Computed values

clean germanium-terminated silicon (001) surface, 2×1, reaction In (adatom) + Ge (top layer) → In (top layer) + Ge (adatom) (an adatom's exchange into the top layer), 2.36 nm² supercell
functional: r²SCAN+rVV10
remark: its electronic state is in doubt
zero-point energy difference between transition state and initial state: -0.02 eV

rutile TiO₂(110) after chlorination to a terminal Cl density of 2.6/nm² and a bridging Cl density of 2.6/nm², etch step *TiCl2 + *O + HF(g) + H2O(g) → *TiCl2-F + *O-H + H2O(g) (HF splitting its H-F bond over TiCl2 and O, with H2O as the proton's relay), site with one Ti having initial d(Ti–O) = 1.83, 1.84, 1.96, 2.01 Å and d(Ti–Cl) = 2.47, 2.50 Å, cell area 1.15 nm²
functional: r²SCAN+rVV10
remark: includes the strain of a crowded layer; sensitive to the slab's thickness; the saddle covers only a later part of the step
ΔE_ZPE for the barrier measured from the adsorbed state: 0.00 eV
ZPVE correction to the saddle-point energy relative to isolated reactants: 0.16 eV